Simulation summary

Q: What does r2SCAN give for an interstitial H atom in cubic indium phosphide [F-43m] (charge state -1)?
A: The avg. Bader charge (4 In sites, 4.9 Å from defect center) is 0.82 e.

Task: estimate the r2SCAN result for a defect pair of substitutional Ga on the In site and substitutional F on the O site in c-indium oxide (charge state +1, at the In site coordinated by 6 O at 2.13–2.23 Å).
Answer: q<sub>Bader</sub>(In) for one atom 4.4 Å from the defect center 1.94 e